Computed values

formula & system & functional & remark & free-surface segregation energy, ΔE$_{seg}$^FS, relative to substitutional solute in bulk Rh, with the solute where cleavage leaves it (negative = segregation favored) [eV] \\
\hline
Co at the Σ5 symmetric tilt grain boundary on the (210) plane with [001] tilt axis in fcc Rh & one solute per 0.81 nm² of boundary area & DFT (r2SCAN) & not checked against measurements; the host has moments that may be an artifact & -0.07 \\